Simulation summary

crystal & space group & method & enthalpy of formation [eV per atom] \\
\hline
In$_2$Al$_4$P$_5$Bi & P3m1 & r2SCAN & -0.44 \\